## hydroxylated hexagonal La2O3(0001), with 10.0 OH per nm², C atom (in C2H6AlO; bonded to 3 H and C) of the adsorbed product of the step O-AlEt2* + H2O → O-AlEt(OH)* + C2H6 (earlier: AlEt3 monomer binds at O-H and loses Et as C2H6), coverage 0.83 per nm²
r2SCAN on r2SCAN+rVV10 geometries results
remark: one of several forms of this termination; the surface is metastable, as it has a lower form; the product may have lower forms
initial-state Bader charge of C (no core hole): 0.02 e